Calculated properties

Q: What does PET-OMat-S (machine-learned potential) give for AgZn$_2$GaSe$_4$ (space group I$\bar{4}$2m, #121)?
A: The orientation-averaged phonon thermal conductivity at room temperature is 2.952 W m-1 K-1, the lattice contribution to the thermal conductivity normal to the c axis at room temperature is 3.001 W m-1 K-1, the phonon thermal conductivity along the c-axis at room temperature is 2.853 W m-1 K-1 and the κ$_l$,avg (300 K, no isotope scattering) is 2.982 W m-1 K-1.

Task: estimate the PET-MAD-S 1.6 (machine-learned potential) result for Al4PAs3 (space group Pmm2).
Answer: bulk elastic modulus 70 GPa

Task: estimate the vdW-DF3-opt1 result for Se$_4$O$_9$ (space group R$\bar{3}$, #148) ((0001) in-plane biaxial strain of -1%).
Answer: average volume per atom 12 A^3/atom

Task: estimate the GFN1-xTB (tight binding) result for Ga$_4$PAs$_2$Sb (space group I$\bar{4}$, #82) (-3% [110] uniaxial strain).
Answer: elastic strain energy 6.046 meV per atom and uniaxial tensile stress (negative in compression) -2.688 GPa

Task: estimate the DD-r2SCANH result for double perovskite barium lutetium tantalate (remark: doubtful: the cell's symmetry or starting geometry may have kept it from a lower structure).
Answer: computed direct gap E$_g$,dir 6.016 eV

Q: What does PBEsol give for Hf4InB2P (space group P-6m2)?
A: The elastic stiffness coefficient c$_{33}$ is 250.5 GPa, the elastic stiffness coefficient c$_{44}$ is 90.36 GPa, the Poisson's ratio (Voigt–Reuss–Hill average) is 0.271, the aggregate compressional wave velocity V$_P$ is 4.523 km s⁻¹, the speed of sound (shear waves, polycrystal) is 2.533 km s⁻¹ and the Debye temperature from elastic constants is 325.8 K.

Task: estimate the r²SCAN result for Mo3In (space group Pm-3n).
Answer: heat of formation 0.1 eV atom⁻¹

Q: What does SevenNet-0 (machine-learned potential) give for Li3AgCl4 (space group I-42m)?
A: The average volume per atom is 23 A^3/atom.

Task: estimate the r²SCAN result for Ni$_2$GeSi (space group Pmn2$_1$, #31).
Answer: heat of formation -0.4 eV atom⁻¹

Q: What does r2SCAN+D3(BJ) give for NbCdI$_4$ (space group C2/m, #12) (remark: doubtful: the cells may be in different spin or electronic states, so their differences needn't come from the stated change; without LO-TO splitting)?
A: The highest Γ-point phonon frequency is 208 cm⁻¹.

Q: What does M06-HF give for MgSnPSb (space group I2$_1$2$_1$2$_1$, #24) (in the unit cell of MgSnPAs)?
A: The computed energy band gap is 5.0 eV.

Q: What does r²SCAN give for rock-salt cadmium sulfide ((110) in-plane biaxial strain of +1%)?
A: The lowest Γ-point phonon frequency excluding acoustic modes (imaginary reported as negative) is 117.3 cm⁻¹.

Task: estimate the PBEsol result for CdSc$_2$O (space group R3m, #160) (in the unit cell of MgSc$_2$O).
Answer: phonon contribution to the basal-plane electrical resistivity at room temperature 42.30 μΩ-cm, phonon-limited electrical resistivity ρ$_c$ at room temperature 164.8 μΩ-cm, total EPC strength λ 0.513 and electron mean free path (EMFP) at room temperature 3.720 nm

Task: estimate the AM05 result for Ge6MoWCo4 (space group I4/mmm).
Answer: computed energy band gap 0.0 eV

Q: What does HSE06 give for Hf2AlC (space group R3m)?
A: The lowest Γ-point phonon frequency excluding acoustic modes (imaginary reported as negative) is 140.2 cm⁻¹.

Task: estimate the TASK result for Ag2CdSiSSe3 (space group Cm) (remark: doubtful).
Answer: hole effective mass (harmonic mean over directions) 0.807 mₑ

Task: estimate the HSE06 result for Rh$_3$P$_2$ (space group P$\bar{4}$m2, #115).
Answer: DOS near E$_F$ (about ±0.4 eV) 0.338 states/eV per atom

Q: What does PBEsol give for MgTa$_2$O$_6$ (magnesium tantalate) (space group P4$_2$/mnm, #136) ((001) in-plane biaxial strain of -3%)?
A: The total (electronic + ionic) dielectric constant is 31.
In experiments on unstrained MgTa2O6 (P42/mnm), the static permittivity is 30.3 (ceramic, microwave frequency).

Q: What does PBEsol give for SrGa2Se2Te2 (space group Cccm) (remark: doubtful: two programs disagree under PBEsol)?
A: The hole effective mass (harmonic mean over directions) is 0.582 mₑ.

Q: What does r²SCAN give for Li2SiSe3 (space group Cc)?
A: The lowest Γ-point phonon frequency excluding acoustic modes (imaginary reported as negative) is 60.64 cm⁻¹.

Task: estimate the HSE06 result for Cu$_2$PS$_4$ (space group I$\bar{4}$2m, #121) (remark: doubtful: it relaxed to a cell whose proportions differ from the given one's by over 8%).
Answer: DOS near E$_F$ (about ±0.2 eV) 0.583 states/eV per atom, polycrystalline shear modulus in the Voigt-Reuss-Hill approximation 16.72 GPa, E$_{VRH}$ 44.77 GPa, elastic stiffness coefficient c$_{11}$ 65.77 GPa, elastic stiffness coefficient c$_{12}$ 32.46 GPa and elastic stiffness coefficient c$_{13}$ 39.63 GPa

Task: estimate the r²SCAN result for MgYAgAu (space group I4/mmm).
Answer: average volume per atom 21 A^3/atom

Q: What does LDA give for Ta$_3$FeRh$_2$ (space group P4/mmm, #123) (remark: doubtful: it includes the strain energy of another functional's geometry)?
A: The heat of formation is -0.4 eV atom⁻¹.

Task: estimate the LDA result for Pd$_2$AuCu (space group P4/mmm, #123).
Answer: average volume per atom 14 A^3/atom